Hafnium-site nickel (NiHf) in monoclinic HfO2 (P2_1/c) was studied in G₀W₀@r²SCAN + r²SCAN relaxation energies (remark: less sure for a partly filled d or f shell; the host's gap may be too narrow; not converged with the cell's size; not checked against measurements), where its transition level above valence band (0/-1) equals 1.61 eV.

interstitial Mo in a-C:H (36 at.% H) (averaged over cells with only the lowest-energy site of each counted) was studied in DD-PBE0 on r²SCAN geometries (remark: not checked against measurements; the glass is a bond-switching model; an electronic state is unsure), where its transition level above valence band (+1/0) equals 1.15 eV.

Within r²SCAN+rVV10, Ti_S point defect in suspended monolayer 1T-SnS2 (remark: the same atoms are lower as another defect; such values missed their lab check) is found to have a transition level above valence band (+1/0) of 1.23 eV, a transition level below conduction band (+1/0) of 0.72 eV, a transition level relative to the vacuum level (+1/0) of -5.88 eV, a transition level above valence band (0/-1) of 1.83 eV, a transition level below conduction band (0/-1) of 0.12 eV and a transition level relative to the vacuum level (0/-1) of -5.28 eV.

Within r²SCAN+rVV10, aluminum adatom on free-standing single-layer 1T-ZrSe2 (remark: such values missed their lab check) is found to have a transition level above valence band (+2/+1) of 0.22 eV, a transition level below conduction band (+2/+1) of 0.62 eV and a transition level relative to the vacuum level (+2/+1) of -5.76 eV.

Within DD-RSH-CAM, carbon-site titanium (TiC) in 4H-SiC (substitutional site 2b, coordination number 4 with Si ligands, mean bond length at the site 1.88 Å) (remark: less sure for a partly filled d or f shell; this method missed its lab check) is found to have a transition level above valence band (0/-1) of 3.13 eV and a transition level below conduction band (0/-1) of 0.21 eV. Measurements on SiC (4H, P63mc) find a defect level below the conduction band of 0.17 eV (for Ti, acceptor, electron trap, one of two levels) and a defect level below the conduction band of 0.16 eV (single crystal, for Ti, ionized acceptor, cubic site).

Aluminum-site zirconium (ZrAl) in YAG (Al5Y3O12) (site 16a, first coordination shell 6 × O, average site–O distance 1.92 Å) was studied in DD-RSH-CAM (remark: less sure for a partly filled d or f shell; a lower state may be missing; a charge may not be stable; the carriers may be the host's own; the host's gap may be too wide; this method missed its lab check), where its transition level above valence band (0/-1) equals 7.28 eV and its transition level below conduction band (0/-1) equals 0.81 eV.

Silicon-site beryllium (BeSi) in alpha-quartz SiO2 (P3_221) was studied in r²SCAN with HSE06 band edges + a polaron self-interaction correction (remark: an unsure finite-size correction; the host's gap may be too narrow; the carriers probably lie mostly on the host's atoms), where its transition level above valence band (-1/-2) equals 4.49 eV and its transition level below conduction band (-1/-2) equals 3.30 eV.

A complex of a substitutional gallium impurity and a substitutional zinc impurity (GaSi–ZnSi) in Si (most stable configuration of each charge state) was studied in DD-r²SCAN, where its transition level above valence band (0/-1) equals 0.23 eV, its pressure coefficient of the transition level's height above the valence band (0/-1) equals -2 meV/GPa and its pressure coefficient of the transition level's depth below the conduction band (0/-1) equals -15 meV/GPa.

Interstitial Ru in trigonal Te (P3121) was studied in HSE06 hybrid DFT (remark: an unsure finite-size correction; a lower state may be missing; spin-orbit coupling matters here, and is left out; less sure for a partly filled d or f shell; a charge may not be stable; this method missed its lab check), where its transition level above valence band (+2/+1) equals 0.17 eV, its transition level below conduction band (+2/+1) equals 0.55 eV, its transition level above valence band (+1/0) equals 0.35 eV, its transition level below conduction band (+1/0) equals 0.37 eV, its transition level above valence band (0/-1) equals 0.48 eV and its transition level below conduction band (0/-1) equals 0.24 eV.

Within r²SCAN+rVV10 with HSE06 band edges + a hydrogenic model with r²SCAN's band mass, boron at an interstitial site (B_i) in 1T-HfS2 (remark: a lower state may be missing; the guest may have taken a host atom's site; not converged with the cell's size) is found to have a transition level above valence band (+3/+2) of 1.64 eV and a transition level below conduction band (+3/+2) of 0.21 eV.

H on O's site in HfSiO4 (I41/amd) was studied in G₀W₀@r²SCAN + r²SCAN relaxation energies (remark: the carriers may be the host's own; the host's gap may be too narrow; the carriers probably lie mostly on the host's atoms; not converged with the cell's size; not checked against measurements), where its transition level above valence band (+1/-1) equals 6.09 eV.

Within HSE06 hybrid DFT, Ba on W's site in 2H-WSe2 (P63/mmc) (remark: not converged with the cell's size) is found to have a transition level above valence band (0/-1) of 0.41 eV and a transition level below conduction band (0/-1) of 1.10 eV.

Within DD-RSH-CAM, argon at an interstitial site (Ar_i) in rutile (TiO2) (remark: the carriers may be the host's own; a lower state may be missing; the guest may have taken a host atom's site; this method missed its lab check) is found to have a transition level above valence band (+2/0) of 2.26 eV and a transition level below conduction band (+2/0) of 1.81 eV.

Within HSE06 hybrid DFT, O adsorbed on free-standing single-layer 2H-WTe2 (remark: the defect holds the carrier little better than the perfect sheet does; the same atoms are lower as another defect; such values missed their lab check) is found to have a transition level above valence band (0/-1) of 1.61 eV, a transition level below conduction band (0/-1) of -0.08 eV and a transition level relative to the vacuum level (0/-1) of -3.39 eV.

Within r2SCAN meta-GGA, N_O in a-InGaZnO4 (cooling rate 3 K/ps) (O site coordinated by one Ga (1.88 Å), two Zn (2.02, 2.10 Å) and one In (2.29 Å) in the pristine host) (remark: a learned potential made the glass; not checked against measurements, and a related check on crystals missed; one site in one model; includes a lasting rearrangement of the glass) is found to have a transition level above valence band (+1/-1) of 1.17 eV.

a vacancy of Sb in free-standing monolayer antimonene (buckled honeycomb) was studied in r²SCAN+rVV10+SOC (remark: depends on the cell's size; such values missed their lab check), where its transition level above valence band (+1/0) equals -0.21 eV, its transition level below conduction band (+1/0) equals 1.44 eV and its transition level relative to the vacuum level (+1/0) equals -5.01 eV.

Within HSE06 hybrid DFT, 2% biaxially tensile-strained free-standing ML 2H-MoS2 containing one Mo_S defect (remark: such values missed their lab check) is found to have a transition level above valence band (+1/0) of 0.30 eV, a transition level below conduction band (+1/0) of 1.45 eV, a transition level relative to the vacuum level (+1/0) of -5.98 eV, a transition level above valence band (0/-1) of 1.32 eV, a transition level below conduction band (0/-1) of 0.43 eV and a transition level relative to the vacuum level (0/-1) of -4.96 eV.

Gold at an interstitial site (Au_i) in AlN was studied in G₀W₀@r²SCAN + r²SCAN relaxation energies (remark: a lower state may be missing; spin-orbit coupling matters here, and is left out; less sure for a partly filled d or f shell; a charge may not be stable; the host's gap may be too narrow; not converged with the cell's size; not checked against measurements), where its transition level above valence band (+1/0) equals 4.53 eV and its transition level above valence band (0/-1) equals 4.51 eV.

Aluminum at an interstitial site (Al_i) in 2H-MoSe2 was studied in DD-RSH-CAM + a hydrogenic model with r²SCAN's band mass (remark: a lower state may be missing; this method missed its lab check), where its transition level above valence band (+1/0) equals 1.33 eV and its transition level below conduction band (+1/0) equals 0.05 eV.

Silicon-site nickel (NiSi) in Si2ON2 (Cmc2_1) was studied in DD-RSH-CAM (remark: less sure for a partly filled d or f shell; the host's gap may be too wide; this method missed its lab check), where its transition level above valence band (+1/0) equals 1.40 eV, its transition level below conduction band (+1/0) equals 6.71 eV, its transition level above valence band (0/-1) equals 2.00 eV, its transition level below conduction band (0/-1) equals 6.11 eV, its transition level above valence band (-1/-2) equals 4.10 eV and its transition level below conduction band (-1/-2) equals 4.00 eV.

Within DD-r²SCAN, a substitutional selenium impurity (SeGe) in Ge (spin magnetic moments of 0 and 1 μB in charge states +2 and +1, respectively) is found to have a transition level above valence band (+2/+1) of 0.20 eV and a transition level below conduction band (+2/+1) of 0.50 eV. In the lab, Ge (Fd-3m) shows a defect level above the valence band of 0.22 eV (single crystal, for Se, double donor, singly ionised Se+ level, Fermi level spectroscopy) and a defect level below the conduction band of 0.27 eV (single crystal, for Se, double donor, neutral Se0 level, Fermi level spectroscopy).

Lithium-site zinc (ZnLi) in LiNbO3-type TaLiO3 was studied in DD-RSH-CAM (remark: this method missed its lab check), where its transition level above valence band (+1/0) equals 6.17 eV and its transition level below conduction band (+1/0) equals 0.46 eV.

Titanium-site boron (BTi) in tetragonal TiBaO3 (P4mm) was studied in DD-RSH-CAM (remark: the perfect host is probably unstable at 0 K; this method missed its lab check), where its transition level above valence band (+3/+2) equals 0.77 eV and its transition level below conduction band (+3/+2) equals 3.59 eV.

Cobalt at an interstitial site (Co_i) in Al3YN4 (Cm) (atomically ordered alloy) was studied in r²SCAN with HSE06 band edges (remark: a lower state may be missing; less sure for a partly filled d or f shell; a charge may not be stable; the host's gap may be too narrow), where its transition level above valence band (+2/+1) equals 1.37 eV and its transition level below conduction band (+2/+1) equals 2.34 eV.

Calcium-site antimony (SbCa) in alpha-CaF2 was studied in G₀W₀@r²SCAN + r²SCAN relaxation energies (remark: an unsure finite-size correction; the host's gap may be too narrow; not converged with the cell's size; not checked against measurements), where its transition level above valence band (-2/-3) equals 9.28 eV.

nickel adatom on free-standing single-layer 1T-SnSe2 was studied in HSE06 hybrid DFT (remark: such values missed their lab check), where its transition level above valence band (+1/0) equals 0.91 eV, its transition level below conduction band (+1/0) equals 0.61 eV and its transition level relative to the vacuum level (+1/0) equals -5.67 eV.

Within r²SCAN with HSE06 band edges, nickel at an interstitial site (Ni_i) in GaN (remark: a lower state may be missing; less sure for a partly filled d or f shell; the host's gap may be too narrow) is found to have a transition level above valence band (+2/+1) of 1.27 eV, a transition level below conduction band (+2/+1) of 1.95 eV, a transition level above valence band (+1/0) of 2.05 eV and a transition level below conduction band (+1/0) of 1.17 eV.

Within PBEsol on r²SCAN geometries, interstitial Co in amorphous InGaZnO4 (averaged over cells with only the lowest-energy site of each counted) (remark: not checked against measurements; a learned potential made the glass; an electronic state is unsure) is found to have a transition level above valence band (+3/+2) of 0.72 eV.

Within HSE06 hybrid DFT, nitrogen at an interstitial site (N_i) in ordered Hf0.5Zr0.5O2 (P2_1) (atomically ordered alloy) (remark: a lower state may be missing; the host's gap may be too narrow; this method missed its lab check) is found to have a transition level above valence band (+3/+1) of 1.56 eV, a transition level below conduction band (+3/+1) of 4.19 eV, a transition level above valence band (+1/0) of 2.25 eV, a transition level below conduction band (+1/0) of 3.49 eV, a transition level above valence band (0/-1) of 2.89 eV and a transition level below conduction band (0/-1) of 2.86 eV.

Within HSE06 hybrid DFT, iron at an interstitial site (Fe_i) in B-Ta2O5 (remark: a lower state may be missing; less sure for a partly filled d or f shell; an unsure finite-size correction; the carriers may be the host's own; a charge may not be stable; the host's gap is unsure; this method missed its lab check) is found to have a transition level above valence band (+6/+3) of 0.57 eV and a transition level below conduction band (+6/+3) of 4.19 eV.

ruthenium interstitial in hydrogenated SiCN glass, 21 at.% hydrogen (averaged over cells with only the lowest-energy site of each counted) was studied in HSE06 on r²SCAN geometries (remark: not checked against measurements; the glass is a bond-switching model; charge or spin leaves the guest in some cells; the guest binds to a flaw of the glass in some cells; this method may prefer other sites), where its transition level above valence band (+3/+2) equals 0.03 eV.

Within PBEsol on r²SCAN geometries, an Ru atom inserted into amorphous SiBCN containing 8% H (averaged over cells with only the lowest-energy site of each counted) (remark: not checked against measurements; the glass is a bond-switching model; the guest binds to a flaw of the glass in some cells; charge or spin leaves the guest in some cells) is found to have a transition level above valence band (+2/+1) of 0.29 eV and a transition level above valence band (+1/0) of 0.35 eV.